At the DFT (LDA) level, Bi₂MoO₆ [C2/m] (remark: doubtful: it includes the strain energy of another functional's geometry) shows a formation energy from the elements of -1.92 eV per atom.